Simulation summary

tetragonal CuSr₂F₆ (space group I4/mmm)
functional: r2SCAN+U
formation energy relative to the convex hull: 74 meV/atom
ρ: 4.85 g/cm^3
observed: CuSr2F6 (P-4b2): density 4.36 g/cm³ (X-ray density, X-ray powder diffraction)